{"compound": "glassy SiO2", "system": "one Ne atom, most favorable site in one cell, center to nearest glass atom 2.82 Å before insertion, shortest contact after insertion 2.84 Å for Ne–O, no thermal motion", "method": "r²SCAN+rVV10", "remark": "a learned potential made the glass", "harmonic wavenumber of the guest with the glass held still (highest mode) [cm-1]": 100, "harmonic wavenumber of the guest with the glass held still (2nd highest mode) [cm-1]": 60, "harmonic wavenumber of the guest with the glass held still (3rd highest mode) [cm-1]": 40}